Simulation summary

| Formula | Space group | Theory | Result |
|---|---|---|---|
| PtSTe | P-6m2 | PBE+rVV10L | calculated band gap Eg 0.00 eV |
| CsPbIBr2 | P4/mmm | r2SCAN+D3(BJ) | E_form -1.55 eV per atom |